Simulation summary

Formula & Symmetry & Theory & Result \\
\hline
Bi$_{4}$In$_{15}$Mg & P4/mmm & r²SCAN+rVV10 & In 5s PDOS per atom integrated over occupied states 1.3; mean energy of the filled indium 5s states measured from the Fermi level -4.73 eV; In 5p PDOS per atom integrated over occupied states 1.8; mean energy of the filled indium 5p states measured from the Fermi level -3.54 eV; Bi 6s PDOS per atom integrated over occupied states 1.8; mean energy of the filled bismuth 6s states measured from the Fermi level -10.66 eV \\
Al$_{2}$FeCa$_{2}$Si$_{3}$O$_{13}$ & P2$_{1}$/m & r²SCAN+U & O 2p PDOS per atom integrated over occupied states 5.2; mean energy of the filled oxygen 2p states measured from the valence band edge -2.94 eV \\